First-principles data

[r2SCAN+rVV10] NdHg (110) (Pm-3m) grown on ScAuSn (110) (F-43m) (remark: this method failed a lab check: work of separation): work of separation per unit area = 2.23 J/m²
[DFT-r2SCAN] 3C-SiC (110)–RhTe2 interface: areal energy density of the interface = 1.85 J/m²
[r2SCAN+rVV10] Ag2SO4 (001) (Fddd) grown on LaOBr (001) (P4/nmm): work of separation per unit area = 0.44 J/m², d_min (film–substrate) = 2.65 Å, interface dipole potential step ΔV = 0.23 eV
[r2SCAN with HSE06 band edges] LaH2 on 3C-SiC(110) (remark: this method failed its lab check): n-type Schottky barrier = 0.04 eV, p-type Schottky barrier = 2.18 eV
[r2SCAN+rVV10 with HSE06 band edges] InSe (0001) (R3m)/RuSi (100) (P213) heterojunction: band offset VBM(InSe) − VBM(RuSi) = -0.79 eV, band offset CBM(InSe) − CBM(RuSi) = -0.37 eV
[r2SCAN+rVV10] R-3m BaTiF6(01-12) on F-43m CdSe(110): work of separation per unit area = 0.27 J/m², d_min (film–substrate) = 2.36 Å, interface dipole potential step ΔV = -0.26 eV
[r2SCAN with HSE06's opening] amorphous SiO2/predominantly crystalline HfO2 with an oxide layer of 50% cerium and 50% tungsten (remark: a learned potential made the glass): theoretical slab band gap = 2.584 eV
[r2SCAN+rVV10] Cu(111) on Sr-ended SrHfO3(101) (orthorhombic perovskite structure) (remark: this method failed a lab check: a work of adhesion's change between two substrates): interface separation energy = 1.02 J/m², work of adhesion Wad (at most 2γ_metal) = 1.02 J/m², angle of contact = 117 degrees
[DFT-r2SCAN] a-ZrO2 with a crystalline NiRu overlayer, interfacial oxygen 7 nm⁻² (remark: a learned potential made the glass; this method failed its lab check): effective metal work function = 5.331 eV
[r2SCAN+rVV10 with dielectric-dependent hybrid r2SCAN band edges] SrZrO3 (101) (Pnma)/SrTiO3 (100) (Pm-3m) heterojunction, fit 2 (remark: this method missed its lab check): band offset VBM(SrZrO3) − VBM(SrTiO3) = -0.76 eV, band offset CBM(SrZrO3) − CBM(SrTiO3) = 1.82 eV [observed: the interface of SrZrO3 with SrTiO3: valence band offset 0.5 eV (SrTiO3's edge is the higher)]
[HSE06+SOC] Ga0.4375Al0.5625As/Ga0.3125Al0.6875P, pseudomorphic on GaAs(001): band offset CBM(Al0.6875Ga0.3125P) − CBM(Al0.5625Ga0.4375As) = -0.510 eV, band offset VBM(Al0.5625Ga0.4375As) − VBM(Al0.6875Ga0.3125P) = 0.393 eV, theoretical band gap Eg of Ga0.4375Al0.5625As = 1.956 eV, theoretical band gap Eg of Ga0.3125Al0.6875P = 1.838 eV
[r2SCAN+rVV10] Fm-3m TaC(100) on F-43m CdSe(100) (remark: this method failed a lab check: work of separation): work of separation per unit area = 0.92 J/m²
[DFT-r2SCAN] Si (111)–Ta2Si interface, with segregated Ga: areal energy density of the interface = 1.38 J/m²
[r2SCAN+rVV10] P42/mnm TaO2(110) on C2/m MgMoO4(110) (remark: this method failed a lab check: work of separation): work of separation per unit area = 0.75 J/m²
[DFT-r2SCAN] CdSe (10-10)–MoB interface: areal energy density of the interface = 1.74 J/m²
[DFT-r2SCAN] α-Ga2O3 (0001)–Ni2B interface: areal energy density of the interface = 1.99 J/m²
[HSE06+SOC] AlSb0.875As0.125/Mg0.4375Zn0.5625Te, pseudomorphic on Mg0.4375Zn0.5625Te(110) (remark: this method failed a lab check: barrier for electrons): band offset CBM(Zn0.5625Mg0.4375Te) − CBM(AlAs0.125Sb0.875) = 0.142 eV
[r2SCAN with HSE06 band edges] Be on ZnS(110) (remark: this method failed a lab check: a barrier's change between two contacts on one III–V crystal; this method failed a lab check: a barrier's change between two nitrides or other such compounds on Si or Ge): n-type Schottky barrier = 1.03 eV, p-type Schottky barrier = 2.32 eV
[r2SCAN+rVV10] HfS2 (0001) (P-3m1) grown on LiI (111) (Fm-3m): work of separation per unit area = 0.26 J/m², d_min (film–substrate) = 2.72 Å, interface dipole potential step ΔV = -0.08 eV
[DFT-r2SCAN] c-BN (110)–RhGe interface: areal energy density of the interface = 4.13 J/m²
[r2SCAN+rVV10] I-42m Cu2CdGeTe4(001) on Ibam SiSe2(010): work of separation per unit area = 0.39 J/m², d_min (film–substrate) = 2.54 Å, interface dipole potential step ΔV = 0.65 eV
[DFT-r2SCAN] Si (001)–Ru2Si interface, with segregated S: areal energy density of the interface = -0.25 J/m²
[DFT-r2SCAN] ScIr on ZnS(001): areal energy density of the interface = 0.11 J/m²
[r2SCAN+rVV10] PdGe (011) (Pnma) grown on CrGeTe3 (0001) (R-3): d_min (film–substrate) = 2.81 Å, interface dipole potential step ΔV = -0.01 eV
[r2SCAN+rVV10] As (0001) (R-3m) grown on CdTe (110) (F-43m): d_min (film–substrate) = 3.34 Å, interface dipole potential step ΔV = -0.04 eV
[r2SCAN+rVV10] Fm-3m ZrO2(111) on Fm-3m PbSe(100): work of separation per unit area = 0.47 J/m², d_min (film–substrate) = 2.60 Å, interface dipole potential step ΔV = 0.31 eV
[HSE06+SOC] Ge/Al0.1875Ga0.8125As0.5625P0.4375, pseudomorphic on GaAs(110): band offset VBM(Ge) − VBM(Al0.1875Ga0.8125As0.5625P0.4375) = 0.853 eV, theoretical band gap Eg of Ge = 0.711 eV, theoretical band gap Eg of Al0.1875Ga0.8125As0.5625P0.4375 = 1.808 eV
[r2SCAN with hybrid band edges] a-Ti0.9Al0.1O1.95/GaN (remark: a learned potential made the glass): valence band offset (barrier for holes) = 0.929 eV
[DFT-r2SCAN] AlGaN2 (000-1)–Nb interface: areal energy density of the interface = -0.53 J/m²
[DFT-HSE06] Al(001) contact on Ge(001) with interfacial Ge replaced by P, incorporated dose: 1.55x10^14 at/cm2 (remark: the reference site may not be converged; an idealized interface; the same calculation in r2SCAN failed its lab check): impurity energy at the interface relative to the Ge interior = -0.94 eV
[r2SCAN+rVV10] Cd(0001) on SiC(10−10) (4H structure): metal–substrate distance = 2.15 Å
[DFT-r2SCAN] a-Al2O3 with a crystalline Sc3Zr overlayer (remark: a learned potential made the glass): workfunction of the detached gate metal = 3.603 eV, work of adhesion Wad for rigid separation = 4.724 J/m²